First-principles data

Calculations on an O atom (bonded to 1 In, 1 Ga and 1 Zn; 3.37 Å from the defect) at interstitial H (charge +1; as a hydroxyl; nearest metals Zn at 2.4 Å, Ga at 2.5 Å, Ga at 2.5 Å, In at 2.6 Å and In at 3.0 Å) in reduced-density amorphous InGaZnO4 (ρ = 5.53 g cm⁻³) with LAK on r²SCAN geometries (remark: such values missed their lab check; a learned potential made the glass) yield an oxygen-17 quadrupolar coupling C_Q of 5.71 MHz.

With LAK on r²SCAN geometries, we obtain for an O atom (bonded to 1 In, 1 Ga and 2 Zn at 1.96 to 2.14 Å) in amorphous indium gallium zinc oxide with an atomic ratio of In:Ga:Zn = 2:2:1 (defect-free, melt-quenched sample 5) (remark: such values missed their lab check; a learned potential made the glass) an oxygen-17 quadrupolar coupling C_Q of 3.00 MHz.

With LAK on r²SCAN geometries, we obtain for an O atom (bonded to 4 In; 3.10 Å from the defect) at interstitial H (charge +1; as a hydroxyl; nearest metals Zn at 2.2 Å, In at 2.5 Å, In at 2.5 Å, Zn at 2.7 Å and In at 2.8 Å) in amorphous In-Zn oxide (In:Zn = 5:1) (remark: such values missed their lab check; a learned potential made the glass) an oxygen-17 quadrupolar coupling C_Q of 1.72 MHz.

With r²SCAN, we obtain for an O atom (of a hydroxyl; neighbours In at 2.10 Å (which has 5 O), In at 2.17 Å (5 O), In at 2.27 Å (6 O); H at 0.997 Å; 1.0 Å from the defect) at interstitial H (charge +1; as a hydroxyl; nearest metals In at 2.4 Å, In at 2.5 Å, Ga at 2.6 Å, In at 2.8 Å and In at 3.0 Å) in amorphous In-Ga-Zn oxide (In:Ga:Zn = 2:1:1) (remark: such values missed their lab check; a learned potential made the glass) an oxygen-17 quadrupolar coupling C_Q of -4.89 MHz and an EFG asymmetry parameter η of 0.80.

With LAK on r²SCAN geometries, we obtain for an O atom (bonded to 2 In and 1 Ga; 2.49 Å from the defect) at an O vacancy holding one H (charge +1; as H on metal; the missing O was bonded to 2 In and 2 Ga; nearest metals In at 2.2 Å, Ga at 2.4 Å, Ga at 2.4 Å, In at 2.8 Å and Ga at 3.4 Å) in amorphous In-Ga mixed oxide with a molar In-to-Ga ratio of 1:1 (remark: such values missed their lab check; a learned potential made the glass) an oxygen-17 quadrupolar coupling C_Q of 4.96 MHz.

Calculations on an O atom (bonded to 2 In and 1 Ga at 1.88 to 2.10 Å) in amorphous In-Ga mixed oxide with a molar In-to-Ga ratio of 3:1 (defect-free, melt-quenched sample 4) with r²SCAN (remark: such values missed their lab check; a learned potential made the glass) yield an oxygen-17 quadrupolar coupling C_Q of 6.21 MHz and an EFG asymmetry parameter η of 0.07.

With HSE06 on r²SCAN geometries, we obtain for an O atom (bonded to 3 Ga; 2.44 Å from the defect) at interstitial H (charge -1; as a hydroxyl; nearest metals Ga at 2.5 Å, Ga at 2.6 Å, Ga at 2.6 Å, Ga at 2.7 Å and Ga at 3.0 Å) in Ga2O3 in the amorphous state (remark: such values missed their lab check; a learned potential made the glass; metals trap two of the electrons, and in HSE06 such forms are almost never as stable as charge +1) an oxygen-17 quadrupolar coupling C_Q of 4.85 MHz.

Calculations on an O atom (bonded to 1 In and 2 Zn; 3.20 Å from the defect) at interstitial H (charge -1; as a hydroxyl; nearest metals Zn at 2.3 Å, In at 2.5 Å, In at 2.8 Å, Zn at 2.8 Å and Ga at 3.1 Å) in amorphous indium gallium zinc oxide with an atomic ratio of In:Ga:Zn = 1:1:2 with LAK on r²SCAN geometries (remark: such values missed their lab check; a learned potential made the glass; it may ionize in a larger cell; metals trap two of the electrons, and in HSE06 such forms are almost never as stable as charge +1; includes a lasting rearrangement of the glass) yield an oxygen-17 quadrupolar coupling C_Q of 2.59 MHz.